Calculated properties

* MgCoF6 (R-3): r²SCAN+U shear modulus G 38.8 GPa, Young's modulus 88.4 GPa, lateral contraction ratio ν 0.14, calculated density 3.66 g cm⁻³, hydrostatic bulk modulus 36.8 GPa, AU 2.5